Calculations on VO (space group Pmmn, no. 59) with r2SCAN+U yield an E<sub>form</sub> of -2.12 eV/atom. When VO (face-centred cubic, Fm-3m) is measured, the formation enthalpy is -431.8 kJ/mol (298 K).
Calculations on Al4SiO8 (space group C2/m) with r2SCAN meta-GGA yield an E<sub>form</sub> of -3.19 eV/atom.